## UIrO6 (space group R-3)
r²SCAN results
net magnetic moment: 0.00 μB per atom

## PuSI (space group Pmmn)
r2SCAN+rVV10 results
remark: the magnetic order is undecided
net magnetic moment: 1.67 μB per atom

## SrGa2Se4 (space group I422)
r2SCAN+rVV10 results
net magnetic moment: 0.00 μB per atom

## Sr5NbN5 (space group Pbcm)
HSE results
net magnetic moment: 0.00 μB per atom

## MnVTe2 (space group P-3m1)
r²SCAN results
net magnetic moment: 0.00 μB per atom

## Fe2O2(CO3) (space group Cc)
GGA-PBE results
net magnetic moment: 0.00 μB per atom

## wurtzite CdS (space group P6_3mc)
r²SCAN results
net magnetic moment: 0.00 μB per atom

## U2O2Cl5 (space group C2/m)
r²SCAN results
net magnetic moment: 0.00 μB per atom